H2O2 on Ir(111) at an initial Cp coverage of 1.9 nm⁻² (1.61 nm² cell) was studied in RPBE//rev-vdW-DF2 (remark: the same calculation in rev-vdW-DF2 missed its lab check on clean surfaces; the layer has a lower arrangement that the search missed), where its adsorbate binding energy (negative = attractive) equals 0.10 eV.
Within PBEsol, a random distribution of silicon vacancies in SiTi (Pnma) (6.2 per 100 lattice sites, or 12% of the Si sites, begun with parallel moments) (remark: relaxed without spin) is found to have a DOS at E_F of 0.72 states/(eV atom).